First-principles data

LiIrS2 (space group P-3m1, No. 164); RPA@r²SCAN; ΔH_f: -0.91 eV per atom
Ag3In2GaO6 (space group C2/m, No. 12); GGA-PBEsol; ΔH_f: -1.14 eV per atom
Au2PdSn (space group R3m, No. 160); PET-OMAD-S (machine-learned potential); ΔH_f: -0.09 eV per atom
YZrZn2 (space group Amm2); GGA-PBEsol; ΔH_f: -0.22 eV per atom
Na2AgCl3 (space group Immm, No. 71); r²SCAN; ΔH_f: -1.61 eV per atom
ScRhCu2 (space group P4/mmm, No. 123); r²SCAN+rVV10; ΔH_f: -0.48 eV per atom
Nb4ZnGeC2 (space group P-6m2, No. 187); rSCAN (remark: doubtful: it includes the strain energy of another functional's geometry); ΔH_f: -0.56 eV per atom
Rb4AuBr3 (space group Cmmm, No. 65); BEEF-vdW; ΔH_f: -1.59 eV per atom
Mg2Cd3S2Se3 (space group R3m, No. 160); BEEF-vdW; ΔH_f: -0.93 eV per atom
Rb2CdCl4 (space group I4/mmm); PET-MAD-S 1.6 (machine-learned potential); ΔH_f: -1.91 eV per atom
MgZr3Ir2NiAl2 (space group Amm2); BEEF-vdW; ΔH_f: -0.71 eV per atom
V4CoAg (space group P4/mmm, No. 123); HSE06; ΔH_f: 0.21 eV per atom